Computed values

With r²SCAN+rVV10, we obtain for an isolated Mo adatom on Cu(100) with 25% Al in the top layer (remark: the added element's arrangement is assumed) a shortest distance to an Cu atom at the most stable adsorption site of 2.58 Å, a height above the topmost atom of the clean surface at the most stable adsorption site of 1.85 Å, a Bader charge in the ground-state adsorption site of 0.11 e and an absolute Hirshfeld spin moment of the adatom at its most stable site of 3.91 Bohr magnetons.